Simulation summary

Within PET-OMAD-S (machine-learned potential), KPbSb (space group P4/nmm) is found to have a formation energy of -0.3 eV atom⁻¹.
MgInAlSeS₃ (space group P1) was studied in PBEsol, where its formation energy equals -1.0 eV atom⁻¹.
CaZrBi₂ (space group R3̄m) was studied in r2SCAN-L (remark: doubtful: it includes the strain energy of another functional's geometry), where its formation energy equals -0.6 eV atom⁻¹.
Within PET-OMat-S (machine-learned potential), GaAl₄P₂As₃ (space group R3m) is found to have a formation energy of -0.5 eV atom⁻¹.
LaPdGa (space group C2/m) was studied in MS0 (remark: doubtful: it includes the strain energy of another functional's geometry), where its formation energy equals -0.9 eV atom⁻¹.
Ga₄AlP₃As₂ (space group Imm2) was studied in MACE-MPA-0 (machine-learned potential), where its formation energy equals -0.4 eV atom⁻¹.
RbScGeCl₆ (space group P312) was studied in MACE-MPA-0 (machine-learned potential), where its formation energy equals -1.8 eV atom⁻¹.
Within PET-MAD-S 1.6 (machine-learned potential), CaMg₂As₂ (space group P3̄m1) is found to have a formation energy of -1.1 eV atom⁻¹.
Within r2SCAN+D4, CsBi₂F₇ (space group Cmmm) (remark: doubtful: it includes the strain energy of another functional's geometry) is found to have a formation energy of -2.8 eV atom⁻¹.
AgAlSiSe₄ (space group I4̄) was studied in PBEsol, where its formation energy equals -0.5 eV atom⁻¹.
Within HSE06, Ag₃As₁₁ (space group Cm) is found to have a formation energy of 0.0 eV atom⁻¹.
Within RPA@r2SCAN, ZrPd₂O₆ (space group P3̄1m) is found to have a formation energy of -1.4 eV atom⁻¹.
MgPtH4 (space group Immm) was studied in MS2 (remark: doubtful: it includes the strain energy of another functional's geometry), where its formation energy equals -0.2 eV atom⁻¹.
Within MS-PBEl, PtIr₂CuAl₄ (space group P4mm) (remark: doubtful: it includes the strain energy of another functional's geometry) is found to have a formation energy of -0.8 eV atom⁻¹.
Cu₂ZrAs₂ (space group P3̄m1) was studied in LDA, where its formation energy equals -0.5 eV atom⁻¹.
Within SOGGA, Ni₄CdSb (space group C2/m) is found to have a formation energy of 0.0 eV atom⁻¹.
Within vdW-DF-C09, Cs₂ZnSnTe₄ (space group I4̄2m) is found to have a formation energy of -0.7 eV atom⁻¹.
Mg₂MnI₆ (space group C2/m) was studied in r2SCAN+rVV10, where its formation energy equals -1.4 eV atom⁻¹.
SnTaNbS₄O₂ (space group Cm) was studied in SevenNet-0 (machine-learned potential), where its formation energy equals -1.3 eV atom⁻¹.
RaGaO₆I (space group P312) was studied in r2SCAN, where its formation energy equals -1.6 eV atom⁻¹.
LaZn₄Si₃ (space group P4/mmm) was studied in HSE06 (remark: doubtful: it includes the strain energy of another functional's geometry), where its formation energy equals -0.2 eV atom⁻¹.
Within LAK, 2H delafossite copper(I) aluminate (remark: doubtful: it includes the strain energy of another functional's geometry) is found to have a formation energy of -2.4 eV atom⁻¹.
Within PBEsol, Sr₂Au₃Si (space group R3̄m) is found to have a formation energy of -0.6 eV atom⁻¹.
Si2GeO6 (space group Cc) was studied in PBEsol, where its formation energy equals -2.4 eV atom⁻¹.
Within PBEsol, Zr₃TiAg₂Cu₂ (space group I4mm) is found to have a formation energy of -0.1 eV atom⁻¹.
Within r2SCAN, ordered Hf₀.₅Zr₁.₅Zn (space group P4mm) is found to have a formation energy of -0.2 eV atom⁻¹.
BeZnGe₂P₂As₂ (space group P1) was studied in PET-OMat-S (machine-learned potential), where its formation energy equals -0.2 eV atom⁻¹.
Within WC, TaWCN (space group P6̄m2) is found to have a formation energy of -0.6 eV atom⁻¹.
Within mBEEF, Ca₃SnTe₄ (space group I4̄2m) (remark: doubtful: it includes the strain energy of another functional's geometry) is found to have a formation energy of -1.2 eV atom⁻¹.
Within rVV10, ZrPt₂S₄Se₂ (space group Cm) is found to have a formation energy of -0.8 eV atom⁻¹.
Within r2SCAN, TaNi₅Al₄ (space group P4/mmm) is found to have a formation energy of -0.6 eV atom⁻¹.
Li₂AgAsS₄ (space group I4̄2m) was studied in PET-MAD-S 1.6 (machine-learned potential), where its formation energy equals -0.7 eV atom⁻¹.